DFT results

| formula | space group | case | functional | result |
|---|---|---|---|---|
| MnNiP | P-62m | +0.8% biaxial strain in the (11-20) plane | PBE | DOS near EF (about ±0.2 eV) 0.603 states/eV per atom; spin polarization near the Fermi level -50.59 %; largest local spin magnetic moment μ_spin 2.638 Bohr magnetons |
| cobalt aluminide | Cm, No. 8 | -2% biaxial strain in the (010) plane | PBEsol | DOS near EF (about ±0.2 eV) 0.837 states/eV per atom; spin polarization near the Fermi level -18.29 %; largest local spin magnetic moment μ_spin 0.353 Bohr magnetons; average of the two in-plane principal stresses (tension taken as positive) -6.171 GPa |
| B2 AgZn | - | +0.75% shear strain between [001] and [110] | PBEsol | DOS near EF (about ±0.2 eV) 0.240 states/eV per atom; mean carrier speed at the Fermi energy 14.16 10⁵ m/s; E(ε) − E(0) 0.067 meV/atom; shear stress component 0.328 GPa |
| HfZrSe2Te2 | Pm | - | PBE+D3(BJ) | DOS near EF (about ±0.2 eV) 0.219 states/eV per atom; unscreened plasma energy averaged over polarisation directions 1.971 eV; bulk resistivity × MFP, directional mean 55.15 10⁻¹⁶ Ω m² |
| NbW3TiN5 | P3m1, No. 156 | on the lattice of NbW3CrN5 | PBE | DOS near EF (about ±0.2 eV) 0.458 states/eV per atom |
| MoFeSn | P63/mmc, No. 194 | -2% biaxial strain in the (0001) plane | PBEsol | DOS near EF (about ±0.2 eV) 0.864 states/eV per atom; largest local spin magnetic moment μ_spin 1.970 Bohr magnetons; E(ε) − E(0) 14.85 meV/atom; average of the two in-plane principal stresses (tension taken as positive) -7.836 GPa |
| Nb3W4Mo | Cmm2 | -1% biaxial strain in the (001) plane | PBE | DOS near EF (about ±0.2 eV) 0.625 states/eV per atom; E(ε) − E(0) 4.565 meV/atom; average of the two in-plane principal stresses (tension taken as positive) -4.077 GPa |
| 1T-TiTe2 | P-3m1 | -2.4% biaxial strain in the (0001) plane | LDA | DOS near EF (about ±0.2 eV) 0.495 states/eV per atom; mean carrier speed at the Fermi energy 4.879 10⁵ m/s; E(ε) − E(0) 11.51 meV/atom; average of the two in-plane principal stresses (tension taken as positive) -2.831 GPa |